WSi2 in I4/mmm, S migration by the interstitial mechanism, in the slowest direction, along [001]
functional: r²SCAN+rVV10 + harmonic transition-state theory on rescaled r²SCAN geometries and vibrations
remark: not checked against measurements; most of the impurity would be trapped at vacancies, so a measured diffusivity would be lower
log10 diffusivity (m²/s, T = 100 °C): -30.4
log10 diffusivity (m²/s, T = 400 °C): -19.1
log10 diffusivity (m²/s, T = 800 °C): -13.9
activation energy for diffusion from the Arrhenius slope at 400 °C: 1.87 eV
log10 D0 (D0 in m²/s, T = 400 °C): -5.1